Calculated properties

DFT-r2SCAN predicts that the Cu-O pair (Cu on Ir's site and O off-centre on a vacant Ir site) in Ir (Fm-3m) (108-site supercell) (remark: not checked against measurements; may include binding to the vacancy beside O; only an order of magnitude, with no vibrational entropy) has a log10 of the equilibrium pairing constant (the pairs' concentration over the product of the lone atoms', all per host atom, in dilute solution at 100 °C) of 3.6 and a log10 of the equilibrium pairing constant (the pairs' concentration over the product of the lone atoms', all per host atom, in dilute solution at 400 °C) of 2.3.
RPBE on rescaled r2SCAN geometries gives the Co-B pair (Co on Cu's site and interstitial B) in Cu (Fm-3m) (108-site supercell) (remark: not checked against measurements; the lone B has another site of nearly the same energy; the functionals find different magnetic states; only an order of magnitude, with no vibrational entropy) a log10 of the equilibrium pairing constant (the pairs' concentration over the product of the lone atoms', all per host atom, in dilute solution at 100 °C) of 10.0 and a log10 of the equilibrium pairing constant (the pairs' concentration over the product of the lone atoms', all per host atom, in dilute solution at 400 °C) of 5.9.
RPBE on rescaled r2SCAN geometries predicts that interstitial C paired with interstitial O in Ru (P63/mmc, no. 194) (96-site supercell) (remark: not checked against measurements; may not be converged with the cell's size; only an order of magnitude, with no vibrational entropy) has a log10 of the equilibrium pairing constant (the pairs' concentration over the product of the lone atoms', all per host atom, in dilute solution at 100 °C) of 1.1 and a log10 of the equilibrium pairing constant (the pairs' concentration over the product of the lone atoms', all per host atom, in dilute solution at 400 °C) of 1.0.